Simulation summary

Sc$_3$Mn$_2$PdGe$_3$ in Amm2, #38
functional: r2SCAN
bulk modulus: 103 GPa

Ta$_2$WRh$_9$ in P4/mmm, #123
functional: r2SCAN
bulk modulus: 294 GPa

BaTeS$_3$ in Pnma, #62
functional: r2SCAN+rVV10
bulk modulus: 31 GPa

Cu$_8$ZnAl$_2$ in P$\bar{1}$, #2
functional: r2SCAN
bulk modulus: 148 GPa